As3 Ga1 In2 in P3m1 by SevenNet-l3i5 (machine-learned potential) → formation energy -0.25 eV/atom
Pd1 Se1 Te1 in C2/m by PET-OMat-S (machine-learned potential) → formation energy -0.32 eV/atom
NaBaInGa2P4 in P-42m by DFT (LDA) (remark: doubtful: it includes the strain energy of another functional's geometry) → formation energy -0.12 eV/atom
WP (tungsten monophosphide) in P6̄m2 by MACE-MPA-0 (machine-learned potential) → formation energy -0.33 eV/atom